Computed values

Calculations on Sn substituting for Si (site 2 of 7) in Ge7Si7C2 in P1 (1 in 14) with HSE06 (remark: doubtful: it includes the strain energy of another functional's geometry) yield a substitution energy E_sub of 0.79 eV.
With HLE16, we obtain for neutral H at an interstitial site (H(i)) in Rb2Ba3Cu2Sb2S10 in C2/m (simulation box of 38 atoms) a total spin moment per cell of 1.001 Bohr magnetons and a largest single-site spin moment (m_max) of 0.123 Bohr magnetons.
Calculations on Ruddlesden-Popper Ba2ZrO4 (100) (slab thickness = 8.3 Å) with HSE06 yield a computed band-gap energy of 3.80 eV.
With HSEsol, we obtain for the (010) surface of LiSeAsS in Cm (7.9 Å film) a computed smallest direct gap of 1.240 eV.